DFT results

orthorhombic CsMg2Zn2P3 (Pmmm) was studied in r²SCAN, where its average Bader volume of Cs equals 37.5 Å^3, its average Bader volume of Mg equals 6.1 Å^3, its average Bader volume of Zn equals 16.1 Å^3 and its average Bader volume of P equals 34.6 Å^3.